We ran r2SCAN+D4 on ordered LiI<sub>0.4</sub>Br<sub>0.6</sub> in Cmc2<sub>1</sub> (remark: without LO-TO splitting) and found that its ω<sub>max</sub>(Γ) is 367 1/cm.

We ran r2SCAN on SbAsTe<sub>3</sub> in P3m1 and found that its largest principal effective mass of holes is 0.26 m0, its energy separation to the next band at the valence band maximum is 1.01 eV, its minimum CB to CB+1 separation ΔE<sub>min</sub> around the CBM is 0.27 eV, its minimum energy spacing between the highest and second-highest valence bands near the band edge is 0.46 eV and its electron Fermi surface complexity factor (r2SCAN) is 9.4.